First-principles data

r2SCAN gives AgAuP3 (space group C2/m) an electron mass (at 2° from [101]) of 0.094 m_e, an electron mass (at 10° from [10−1]) of 0.50 m_e and an electron mass (along b) of 0.97 m_e. r2SCAN predicts that Ca2ZnAsP (space group Cmc21) has an electron mass (along a) of 0.15 m_e, an electron mass (along c) of 0.96 m_e and an electron mass (along b) of 1.3 m_e.